First-principles data

AsBa4BiO (I4mm, No. 107) by DFT-PBEsol -> elastic constant C33 63.16 GPa, elastic constant C44 15.58 GPa, highest zone-centre vibration of the computed cell 277.0 cm⁻¹, Poisson's ratio (Hill average) 0.283, longitudinal speed of sound in a polycrystal 3.222 km/s, transverse speed of sound in a polycrystal 1.774 km/s